{"formula": "PtSSe", "case": "sheet, two layers, parallel, Se over Se", "xc": "PBE+D3(BJ)", "remark": "doubtful", "E_vac − E_CBM [eV]": 5.32}
{"formula": "ZrSSe", "case": "free-standing 2D crystal", "xc": "LDA", "remark": "doubtful", "E_vac − E_CBM [eV]": 5.37}
{"formula": "Al2SeS", "case": "sheet, two layers, turned 180°, Se over S", "xc": "PBE+D3(BJ)", "remark": "doubtful", "E_vac − E_CBM [eV]": 4.16}
{"formula": "InGaSSe", "case": "sheet, two layers, parallel, S over Se", "xc": "LDA", "remark": "doubtful", "E_vac − E_CBM [eV]": 4.41}
{"formula": "In2SeS", "case": "free-standing 2D crystal, bilayer, 0° twist, Se at the hollow site", "xc": "r2SCAN+D4", "remark": "doubtful", "E_vac − E_CBM [eV]": 4.65}
{"formula": "PtSe2", "case": "sheet, two layers, turned 180°, Se over a deeper Se", "xc": "HSE06", "remark": "doubtful", "E_vac − E_CBM [eV]": 4.41}
{"formula": "Bi2Se2Te", "case": "free-standing 2D crystal, 2L, parallel orientation, Se eclipsing Se", "xc": "LDA", "E_vac − E_CBM [eV]": 5.11}
{"formula": "Ga2TeSe", "case": "free-standing 2D crystal, bilayer, 0° twist, Te atop Se", "xc": "LDA+SOC", "remark": "doubtful", "E_vac − E_CBM [eV]": 4.82}
{"formula": "GaS", "case": "free-standing 2D crystal", "xc": "PBE+D3(BJ)", "E_vac − E_CBM [eV]": 3.77}
{"formula": "Ga2SeS", "case": "free-standing 2D crystal, two monolayers stacked with a 180° twist, selenium above gallium", "xc": "LDA", "remark": "doubtful", "E_vac − E_CBM [eV]": 4.26}
{"formula": "MoSSe", "case": "free-standing 2D crystal, two monolayers stacked with a 180° twist, sulfur above selenium", "xc": "PBE+D3(BJ)", "remark": "doubtful", "E_vac − E_CBM [eV]": 3.58}
{"formula": "Zn2PI", "case": "free-standing 2D crystal, two monolayers stacked with a 180° twist, iodine above phosphorus", "xc": "PBE+D3", "remark": "doubtful", "E_vac − E_CBM [eV]": 3.68}
{"formula": "WSSe", "case": "sheet", "xc": "PBE+D3(BJ)", "remark": "doubtful", "E_vac − E_CBM [eV]": 3.97}
{"formula": "InSe", "case": "free-standing 2D crystal, bilayer, one layer rotated by 180°, Se directly above Se", "xc": "PBE+D3(BJ)", "E_vac − E_CBM [eV]": 4.48}
{"formula": "CdBr2", "case": "free-standing 2D crystal, bilayer, 0° twist, Br atop Cd", "xc": "rev-vdW-DF2", "E_vac − E_CBM [eV]": 4.43}
{"formula": "TiSe2", "case": "sheet, two layers, turned 180°, Se over Ti", "xc": "PBE+D3(BJ)", "E_vac − E_CBM [eV]": 5.65}
{"formula": "InS", "case": "free-standing 2D crystal", "xc": "LDA", "E_vac − E_CBM [eV]": 4.86}
{"formula": "MoTe2", "case": "free-standing 2D crystal", "xc": "HSE06@PBE", "E_vac − E_CBM [eV]": 3.31}
{"formula": "WSTe", "case": "free-standing 2D crystal, bilayer, 0° twist, S atop Te", "xc": "r2SCAN", "remark": "doubtful", "E_vac − E_CBM [eV]": 3.00}
{"formula": "CdCl2", "case": "free-standing 2D crystal", "xc": "r2SCAN+rVV10", "E_vac − E_CBM [eV]": 3.76}
{"formula": "Hf2N2IBr", "case": "sheet", "xc": "AM05", "remark": "doubtful", "E_vac − E_CBM [eV]": 4.36}
{"formula": "MoSe2", "case": "free-standing 2D crystal, 2L, parallel orientation, Se eclipsing Se", "xc": "HSE06@PBE", "E_vac − E_CBM [eV]": 3.53}
{"formula": "MnBi2Te4", "case": "sheet, two layers, parallel, Te over a deeper Te", "xc": "PBE+rVV10L+U", "E_vac − E_CBM [eV]": 3.99}
{"formula": "AsSbSe2Te", "case": "free-standing 2D crystal", "xc": "r2SCAN", "remark": "doubtful", "E_vac − E_CBM [eV]": 4.69}
{"formula": "WS2", "case": "free-standing 2D crystal, 2L, parallel orientation, S eclipsing S", "xc": "PW91", "E_vac − E_CBM [eV]": 3.90}
{"formula": "BiSbSe2Te", "case": "free-standing 2D crystal, bilayer, 0° twist, Se atop Bi", "xc": "PBEsol+D3(BJ)", "E_vac − E_CBM [eV]": 4.58}
{"formula": "CoO2", "case": "sheet, two layers, parallel, O over O", "xc": "LDA+U", "E_vac − E_CBM [eV]": 7.68}
{"formula": "WTe2", "case": "free-standing 2D crystal, bilayer, one layer rotated by 180°, Te at the hollow site", "xc": "rev-vdW-DF2", "E_vac − E_CBM [eV]": 3.81}
{"formula": "PtSeTe", "case": "free-standing 2D crystal, two monolayers stacked with a 180° twist, tellurium above selenium", "xc": "HSEsol", "remark": "doubtful", "E_vac − E_CBM [eV]": 5.27}
{"formula": "InTe", "case": "sheet", "xc": "PBE+D3(BJ)", "E_vac − E_CBM [eV]": 3.80}
{"formula": "GaSe", "case": "free-standing 2D crystal, 2L, parallel orientation, Se eclipsing Se", "xc": "LDA", "E_vac − E_CBM [eV]": 4.05}
{"formula": "WSe2", "case": "sheet, two layers, turned 180°, Se over a hollow", "xc": "r2SCAN", "E_vac − E_CBM [eV]": 3.64}